Computed values

Compound & System & Functional & Remark & E$_{a}$,app (from the gas-phase reactant) [eV] \\
\hline
surface reaction Mo(CH$_{2}$CHCHCH$_{2}$)$_{3}$_ads → Mo(CH$_{2}$CHCHCH$_{2}$)$_{2}$(CH$_{2}$CHCCH$_{2}$)_ads + H_ads on Mo(110) with 9.1 × 10¹⁴ cm⁻² of preadsorbed NH & 1.75 nm² cell & optB88-vdW//rev-vdW-DF2 & the same calculation in rev-vdW-DF2 missed its lab check on clean surfaces' barriers; the layer has a lower arrangement that the search missed; any barrier to entering the layer is left out & -0.75 \\